Computed values

Task: estimate the PBEsol result for BiGeTe2 in R-3m, no. 166.
Answer: lattice constant a 4.139 Å, lattice constant c 23.03 Å, density 7.827 g/cm³, mean distance to the nearest neighbour 3.006 Å and shortest distance between two atoms 2.944 Å

Q: What does PBEsol give for Ga_Si (next to 2 Ge, 1 Pd and 5 Pt) in GePdPt3Si3 in Pm, no. 6 (8.33% Ga doping)?
A: The lattice constant a is 5.628 Å, the lattice constant b is 3.579 Å, the lattice constant c is 6.025 Å, the mean distance from the doped site to its 8 nearest neighbours is 2.671 Å and the change in volume per atom is 0.280 %.

Q: What does r2SCAN give for aluminum monoxycarbide in P-6m2, no. 187?
A: The lattice constant a is 3.443 Å, the lattice constant c is 4.052 Å, the density is 3.272 g/cm³, the mean distance to the nearest neighbour is 1.988 Å and the shortest distance between two atoms is 1.988 Å.
In the lab, Al2CO (wurtzite, P63mc) shows a density of 3.09 g/cm³ (X-ray density).

Q: What does PBE give for SiO2 in I41/amd?
A: The lattice constant a is 3.542 Å and the lattice constant c is 8.564 Å.

Q: What does PBEsol give for Al4TaTi in Amm2, no. 38?
A: The lattice constant a is 3.968 Å, the lattice constant b is 3.896 Å and the lattice constant c is 12.16 Å.

Task: estimate the LDA result for YSc3InN5 in Cm.
Answer: lattice constant a 10.58 Å, lattice constant b 3.225 Å and lattice constant c 7.890 Å

Q: What does r2SCAN give for Y2CdP2Br2 in R3m?
A: The lattice constant a is 8.246 Å and the lattice constant c is 20.99 Å.

Task: estimate the PBEsol result for C6HfNbTa4 in P2/m, no. 10.
Answer: lattice constant a 5.474 Å, lattice constant b 3.161 Å and lattice constant c 7.733 Å

Q: What does r2SCAN give for CHf3N2 in P21/m, no. 11?
A: The lattice constant a is 5.584 Å, the lattice constant b is 3.221 Å and the lattice constant c is 7.881 Å.

Task: estimate the PBE result for pyrite-type ruthenium ditelluride.
Answer: lattice constant a 6.461 Å, density 8.775 g/cm³, mean distance to the nearest neighbour 2.674 Å and shortest distance between two atoms 2.674 Å
Experiment gives it a = 6.36 Å (C2 (pyrite type)) and a density of 9.066 g/cm³ (pyrite).

Q: What does PBEsol give for Nb_Ta in C2ScTa in R-3m, no. 166 (1 out of 7)?
A: The lattice constant a is 3.173 Å, the lattice constant c is 15.78 Å, the mean distance from the doped site to its 6 nearest neighbours is 2.217 Å and the change in volume per atom is 0.021 %.

Q: What does PBE give for W2Mo in P-3m1?
A: The lattice constant a is 4.495 Å and the lattice constant c is 2.752 Å.